First-principles data

r2SCAN gives LaAu4Al3 (space group #123) a bulk modulus of 102 GPa.
r2SCAN predicts that Rb2NbCl6 (space group #225) has a bulk modulus of 16 GPa.
SevenNet-l3i5 (machine-learned potential) predicts that LuMn2B6 (space group #71) has a bulk modulus of 207 GPa.
PBEsol predicts that VCu3 (space group #221) has a bulk modulus of 155 GPa.
r2SCAN gives InTe2 (space group P-3m1) a bulk modulus of 48 GPa.
PET-OMat-S (machine-learned potential) gives Na2MnS2 (space group #72) (on the lattice of Na2CoS2) a bulk modulus of 27 GPa.
PET-MAD-S 1.6 (machine-learned potential) gives Al5N2As2Sb (space group #8) a bulk modulus of 97 GPa.
MACE-MPA-0 (machine-learned potential) gives Mn2PdAuSb2 (space group #115) a bulk modulus of 81 GPa.